Ba3LaSn2O9 [P-3m1], neutral O vacancy (6-fold site), 30-atom cell, from the pure elements by r2SCAN+rVV10 -> formation energy -0.06 eV